an I₂SZn₂(112̄1) slab (P3m1) was studied in r2SCAN+rVV10 (remark: may be polar), where its specific surface energy equals 0.26 J/m^2.

Within r2SCAN, Nb₂In₅ intermetallic (P4/mbm) is found to have a modulus of rigidity of 62 GPa and an E of 154 GPa.

BiScO3 (C2/c) was studied in r2SCAN, where its density ρ equals 7.28 g/cm³, its energy above the convex hull of competing phases equals 25 meV/atom and its energy of cohesion equals 5.51 eV per atom.

the tantalum tungsten molybdenum nitride Ta₃W₁₂MoN₂₄ (P3̄1m) (element: N) was studied in r2SCAN, initial state alone, where its mean initial-state N 1s core-level binding energy equals 396.02 eV and its range of initial-state N 1s binding energies across sites equals 0.47 eV.

the sodium silver oxide NaAg₃O₄ (Pmmm) was studied in r2SCAN, where its mass of O₂ liberated in step 1 per unit mass of starting material equals 7.8 %.

Within r2SCAN+U, the zinc manganese iron oxide Zn₁₁Mn₆Fe₆O₃₂ (R32) is found to have a calculated smallest direct gap of 1.62 eV.

Within r2SCAN, the neutral oxygen vacancy in lead mercury ruthenium oxide Pb₃HgRu₄O₁₄ (R3̄m) (O-rich growth conditions) is found to have a formation energy of 0.47 eV.

The (001) surface of V₆TcRh intermetallic (I4/mmm) was studied in r2SCAN, where its specific surface energy equals 3.08 J/m^2.

Within r2SCAN, the titanium aluminum nitride Ti₆Al₂N (I4/mmm) is found to have a density ρ of 4.34 g/cm³, an energy above the convex hull of competing phases of 45 meV/atom, an energy of cohesion of 5.14 eV per atom and a D(EF) of 0.87 per eV per atom.

Within r2SCAN, the neutral vanadium vacancy in barium vanadium oxide BaV₈O₂₁ (P1̄) (V-rich growth conditions) is found to have a formation energy of 10.77 eV.

Within r2SCAN, the protactinium vanadium oxide PaVO₅ (Pba2) is found to have a V/N of 13.6 A^3/atom.

HgTlIn2P4 (I-42m) was studied in r2SCAN+rVV10, where its V/N equals 25.6 A^3/atom.

Within r2SCAN, the bismuth hafnium oxide BiHf₇O₁₆ (P1) is found to have a density ρ of 10.36 g/cm³, an energy above the convex hull of competing phases of 53 meV/atom and an energy of cohesion of 7.26 eV per atom.

LaNiGe3 (I4mm) (element: Ni) was studied in r2SCAN, with a core hole, where its mean Ni 2p3/2 core-level binding energy from core-hole calculations equals 853.08 eV and its range of Ni 2p3/2 core-level binding energies across sites equals 0.00 eV.

Pt₄Cu₃ intermetallic (R3̄m) was studied in r2SCAN, where its ΔHf equals -0.16 eV per atom.

AcClS (F4̄3m) was studied in r2SCAN+rVV10, where its net spin moment equals 0.00 μB/atom.